{"compound": "rhombohedral CuI", "space_group": "R-3m, #166", "measured": "CuI (F-43m): density = 5.63 g/cm³ (298 K); CuI (sphalerite, F-43m): band gap = 2.95 eV (298 K, direct)", "method": "HSE06+D3", "theoretical minimum vertical gap between the valence and conduction bands [eV]": 2.98, "density ρ [g/cm3]": 6.29, "E_compound − E_competing phases [meV/atom]": -51}